Simulation summary

We ran r2SCAN+U+rVV10 on NaTl3MnCl6 [R-3c] and found that its electrons per atom (filled shells, Tl 6s) is 1.9, its band centre from the valence band top (filled shells, Tl 6s) is -3.17 eV, its electrons per atom (filled shells, Tl 6p) is 0.8, its electrons per atom (filled shells, Mn 3d) is 5.2, its band centre from the valence band top (filled shells, Mn 3d) is -2.78 eV and its electrons per atom (filled shells, Cl 3p) is 5.6.